First-principles data

Pd2AgAl8 (C2/m)
functional: r²SCAN
real part ε<sub>1</sub> of the complex permittivity for 633 nm light: -2.8
imaginary permittivity ε″ at 633 nm: 34

black sodalite (Al<sub>3</sub>Na<sub>4</sub>Si<sub>3</sub>O<sub>12</sub>)
functional: r²SCAN
absolute value of the nuclear quadrupole coupling constant of aluminum: 1.13 MHz
highest zero-field quadrupole resonance frequency of the Al nuclei: 0.340 MHz
electric field gradient (EFG) V<sub>zz</sub> at silicon nuclei: 0.23 ×10²¹ V/m²
EFG asymmetry parameter η at the Si site: 0.00
electric field gradient (EFG) V<sub>zz</sub> at oxygen nuclei: 5.84 ×10²¹ V/m²
EFG asymmetry parameter η at the O site: 0.28

C2H6TeSBr4 (P-1)
functional: r2SCAN+SOC
spin-orbit-induced spin splitting in the valence band: 0.00 meV
spin-splitting parameter α of the valence band: 0.00 eV Å
conduction band spin-splitting energy: 0.00 meV
spin-splitting strength α in the conduction band: 0.00 eV Å

MoTi<sub>2</sub>Te<sub>6</sub> (#12)
functional: HSE06
theoretical band gap: 0.00 eV